Simulation summary

Calculations on Y₂ScAlO₆ (R3̄) (-1.6% uniaxial strain along [0001]) with LDA yield a volume of 11 Å³/atom.
With PBEsol+DMFT, we obtain for VMn₄Mo₅ (P4/mmm) a computed band gap of 0.0 eV.